Simulation summary

We ran r²SCAN on a (1 0 3)-oriented surface of Ag2BeGeSe4 in I-4, tetragonal and found that its specific surface energy is 0.44 J m-2.